DFT results

AgAu2Zn6 (C2/m) / r²SCAN / reflectance at 450 nm: 63 % / reflectance at 550 nm: 78 % / reflectance at 633 nm: 82 % / reflectance at 650 nm: 82 %
SrMg3In9 (C2/m) / r²SCAN / reflectance at 450 nm: 82 % / reflectance at 550 nm: 80 % / reflectance at 633 nm: 78 % / reflectance at 650 nm: 78 %
Sc2Au3Zn (P-3m1) / r²SCAN / reflectance at 450 nm: 40 % / reflectance at 550 nm: 47 % / reflectance at 633 nm: 60 % / reflectance at 650 nm: 62 %
UCoP2 (P4/nmm) / r²SCAN / reflectance at 450 nm: 47 % / reflectance at 550 nm: 51 % / reflectance at 633 nm: 51 % / reflectance at 650 nm: 51 %
CaAu8Zn4 (I4/mmm) / r²SCAN / reflectance at 450 nm: 73 % / reflectance at 550 nm: 78 % / reflectance at 633 nm: 79 % / reflectance at 650 nm: 79 %
BaLaPt2 (P4/mmm) / r²SCAN / reflectance at 450 nm: 49 % / reflectance at 550 nm: 48 % / reflectance at 633 nm: 50 % / reflectance at 650 nm: 49 %
Ni7Ga (P-6m2) / r²SCAN / reflectance at 450 nm: 60 % / reflectance at 550 nm: 68 % / reflectance at 633 nm: 66 % / reflectance at 650 nm: 66 %
VWMo14 (Cmmm) / r²SCAN / reflectance at 450 nm: 59 % / reflectance at 550 nm: 58 % / reflectance at 633 nm: 61 % / reflectance at 650 nm: 61 %
Ta2WMo (P4/mmm) / r²SCAN / reflectance at 450 nm: 49 % / reflectance at 550 nm: 49 % / reflectance at 633 nm: 54 % / reflectance at 650 nm: 56 %
ZrPt5Si (P4/mmm) / r²SCAN / reflectance at 450 nm: 62 % / reflectance at 550 nm: 57 % / reflectance at 633 nm: 59 % / reflectance at 650 nm: 60 %
MoPd6Cu (P4/mmm) / r²SCAN / reflectance at 450 nm: 69 % / reflectance at 550 nm: 69 % / reflectance at 633 nm: 70 % / reflectance at 650 nm: 71 %
Hf3C2 (Fddd) / r²SCAN / reflectance at 450 nm: 41 % / reflectance at 550 nm: 45 % / reflectance at 633 nm: 47 % / reflectance at 650 nm: 47 %